Simulation summary

Q: What does PBEsol on HSE06+D3(BJ) geometries give for the model's 16 Mo atoms bonded to six S in the monolayer MoS2 in a stack of amorphous HfO2 on single-layer MoS2 (remark: atoms' shifts narrowly missed their lab check; one small model of the interface)?
A: The mean initial-state Mo 3d binding-energy shift (relative to the mean line inside the monolayer MoS2) is 0.00 eV, the lowest initial-state Mo 3d binding-energy shift (relative to the mean line inside the monolayer MoS2) is -0.05 eV and the highest initial-state Mo 3d binding-energy shift (relative to the mean line inside the monolayer MoS2) is 0.07 eV.